Simulation summary

compound; symmetry; method; remark; result
Ca₆AsP₂I₃; C2/m; r2SCAN+rVV10; -; "elastic stiffness constant C11 78.7 GPa; elastic stiffness constant C12 21.2 GPa; elastic stiffness constant C13 20.0 GPa; elastic stiffness constant C22 78.8 GPa; elastic stiffness constant C23 20.1 GPa; elastic stiffness constant C33 58.9 GPa"
Nb₆PdGa; Pm3̄; r²SCAN; -; "elastic stiffness constant C11 320 GPa; elastic stiffness constant C12 116 GPa; elastic stiffness constant C44 57.0 GPa"
Li₄AlSbO₆; C2; r²SCAN; -; "elastic stiffness constant C11 296 GPa; elastic stiffness constant C12 74.0 GPa; elastic stiffness constant C13 23.9 GPa; elastic stiffness constant C22 295 GPa; elastic stiffness constant C23 23.2 GPa; elastic stiffness constant C33 219 GPa"
hafnium zirconate; I4₁md; r²SCAN; -; "elastic stiffness constant C11 384 GPa; elastic stiffness constant C12 237 GPa; elastic stiffness constant C13 66.4 GPa; elastic stiffness constant C33 306 GPa; elastic stiffness constant C44 22.1 GPa; elastic stiffness constant C66 177 GPa"
PdAu₂Ga₂; C2/m; r²SCAN; -; "elastic stiffness constant C11 112 GPa; elastic stiffness constant C12 110 GPa; elastic stiffness constant C13 105 GPa; elastic stiffness constant C22 142 GPa; elastic stiffness constant C23 117 GPa; elastic stiffness constant C33 150 GPa"
ruthenium diboride; Pmmn; r²SCAN; -; "elastic stiffness constant C44 219 GPa; elastic stiffness constant C55 112 GPa; elastic stiffness constant C66 186 GPa"
TaNbO₅; Cc; r²SCAN; -; "elastic stiffness constant C11 251 GPa; elastic stiffness constant C12 110 GPa; elastic stiffness constant C13 108 GPa; elastic stiffness constant C22 200 GPa; elastic stiffness constant C23 55.2 GPa; elastic stiffness constant C33 165 GPa"
ThNi; Pnma; r²SCAN; -; "elastic stiffness constant C11 101 GPa; elastic stiffness constant C12 71.9 GPa; elastic stiffness constant C13 67.1 GPa; elastic stiffness constant C22 117 GPa; elastic stiffness constant C23 78.6 GPa; elastic stiffness constant C33 100 GPa"
1T-hafnium(IV) sulfide; -; r2SCAN+rVV10; -; "elastic stiffness constant C11 153 GPa; elastic stiffness constant C12 28.6 GPa; elastic stiffness constant C13 8.2 GPa; elastic stiffness constant C33 36.7 GPa; elastic stiffness constant C44 10.3 GPa; elastic stiffness constant C14 -3.0 GPa"
C₆H₃CsN₂O₆; P1̄; r2SCAN+rVV10; -; "elastic stiffness constant C45 -4.9 GPa; elastic stiffness constant C46 -5.6 GPa; elastic stiffness constant C56 4.5 GPa"
Pt₂Ga₂Bi; I4/mmm; r²SCAN; -; "elastic stiffness constant C11 146 GPa; elastic stiffness constant C12 111 GPa; elastic stiffness constant C13 95.1 GPa; elastic stiffness constant C33 210 GPa; elastic stiffness constant C44 46.8 GPa; elastic stiffness constant C66 29.1 GPa"
C₈H₆Cl₄CuN₄; P2₁/c; r2SCAN+rVV10; -; elastic stiffness constant C46 -2.6 GPa
C₃H₆O₂; P2₁/c; r2SCAN+rVV10; -; elastic stiffness constant C46 1.4 GPa
ZnScInF₆; P312; r²SCAN; -; "elastic stiffness constant C11 74.7 GPa; elastic stiffness constant C12 45.1 GPa; elastic stiffness constant C13 24.7 GPa; elastic stiffness constant C33 32.7 GPa; elastic stiffness constant C44 9.5 GPa; elastic stiffness constant C15 3.6 GPa"
Mn₁₂O₇F₁₇; P1; r2SCAN+U; -; "elastic stiffness constant C44 37.8 GPa; elastic stiffness constant C55 43.3 GPa; elastic stiffness constant C66 60.5 GPa; elastic stiffness constant C14 0.4 GPa; elastic stiffness constant C15 -5.4 GPa; elastic stiffness constant C16 -15.6 GPa"
Nb₂Cu₂GeSi; P4mm; r²SCAN; -; "elastic stiffness constant C11 282 GPa; elastic stiffness constant C12 158 GPa; elastic stiffness constant C13 121 GPa; elastic stiffness constant C33 308 GPa; elastic stiffness constant C44 92.0 GPa; elastic stiffness constant C66 156 GPa"
Ca4GaSi3; Pmm2; r²SCAN; -; "elastic stiffness constant C11 120 GPa; elastic stiffness constant C12 27.0 GPa; elastic stiffness constant C13 25.5 GPa; elastic stiffness constant C22 100 GPa; elastic stiffness constant C23 24.9 GPa; elastic stiffness constant C33 101 GPa"
C₁₃H₁₀Cl₂O₃S; P1̄; r2SCAN+rVV10; -; "elastic stiffness constant C24 -0.4 GPa; elastic stiffness constant C25 0.0 GPa; elastic stiffness constant C26 -3.2 GPa; elastic stiffness constant C34 -0.6 GPa; elastic stiffness constant C35 2.0 GPa; elastic stiffness constant C36 -1.8 GPa"
VW; Imma; r²SCAN; -; "elastic stiffness constant C11 395 GPa; elastic stiffness constant C12 188 GPa; elastic stiffness constant C13 179 GPa; elastic stiffness constant C22 354 GPa; elastic stiffness constant C23 229 GPa; elastic stiffness constant C33 343 GPa"
SnSbTe3; P21/m; r2SCAN+rVV10; -; elastic stiffness constant C46 0.8 GPa
YScMgCo; P4mm; r²SCAN; -; "elastic stiffness constant C11 124 GPa; elastic stiffness constant C12 22.2 GPa; elastic stiffness constant C13 41.2 GPa; elastic stiffness constant C33 73.5 GPa; elastic stiffness constant C44 49.9 GPa; elastic stiffness constant C66 29.3 GPa"
KSmF₄; Pnma; r²SCAN; -; "elastic stiffness constant C11 119 GPa; elastic stiffness constant C12 54.7 GPa; elastic stiffness constant C13 50.4 GPa; elastic stiffness constant C22 142 GPa; elastic stiffness constant C23 39.0 GPa; elastic stiffness constant C33 89.1 GPa"
Ca₃Ag₂Zn; P4/mmm; r²SCAN; -; "elastic stiffness constant C11 59.4 GPa; elastic stiffness constant C12 30.3 GPa; elastic stiffness constant C13 28.6 GPa; elastic stiffness constant C33 58.0 GPa; elastic stiffness constant C44 15.5 GPa; elastic stiffness constant C66 23.9 GPa"
Zr₃Pd₄Zn₂; C2/m; r²SCAN; elastically unstable; "elastic stiffness constant C44 -10.9 GPa; elastic stiffness constant C55 18.8 GPa; elastic stiffness constant C66 47.8 GPa; elastic stiffness constant C15 12.7 GPa; elastic stiffness constant C25 -1.5 GPa; elastic stiffness constant C35 0.1 GPa"
CaPd2Ga5; Immm; r²SCAN; -; "elastic stiffness constant C44 35.1 GPa; elastic stiffness constant C55 30.0 GPa; elastic stiffness constant C66 33.7 GPa"
AgCd₂AlSe₄; I4̄2m; r2SCAN+rVV10; -; "elastic stiffness constant C11 72.2 GPa; elastic stiffness constant C12 51.4 GPa; elastic stiffness constant C13 51.3 GPa; elastic stiffness constant C33 65.6 GPa; elastic stiffness constant C44 22.3 GPa; elastic stiffness constant C66 23.0 GPa"
sodium dihydrogen orthophosphate; P2₁/c; r²SCAN; -; "elastic stiffness constant C44 18.8 GPa; elastic stiffness constant C55 22.9 GPa; elastic stiffness constant C66 27.5 GPa; elastic stiffness constant C15 6.4 GPa; elastic stiffness constant C25 -1.8 GPa; elastic stiffness constant C35 8.2 GPa"
CoPSe; Pbca; r²SCAN; -; "elastic stiffness constant C44 88.8 GPa; elastic stiffness constant C55 101 GPa; elastic stiffness constant C66 105 GPa"
Cu₃Ag; P4/mmm; r²SCAN; -; "elastic stiffness constant C11 194 GPa; elastic stiffness constant C12 98.7 GPa; elastic stiffness constant C13 135 GPa; elastic stiffness constant C33 151 GPa; elastic stiffness constant C44 75.3 GPa; elastic stiffness constant C66 44.4 GPa"
Am₂O₂I; C2/m; r²SCAN; -; "elastic stiffness constant C44 15.8 GPa; elastic stiffness constant C55 20.1 GPa; elastic stiffness constant C66 23.1 GPa; elastic stiffness constant C15 2.9 GPa; elastic stiffness constant C25 -0.8 GPa; elastic stiffness constant C35 1.4 GPa"
TaNi4P2; P42/mnm; r²SCAN; -; "elastic stiffness constant C11 338 GPa; elastic stiffness constant C12 167 GPa; elastic stiffness constant C13 194 GPa; elastic stiffness constant C33 341 GPa; elastic stiffness constant C44 108 GPa; elastic stiffness constant C66 87.1 GPa"
BaYCuSeS₂; Cmcm; r²SCAN; elastically unstable; "elastic stiffness constant C11 122 GPa; elastic stiffness constant C12 37.1 GPa; elastic stiffness constant C13 19.4 GPa; elastic stiffness constant C22 77.4 GPa; elastic stiffness constant C23 25.8 GPa; elastic stiffness constant C33 103 GPa"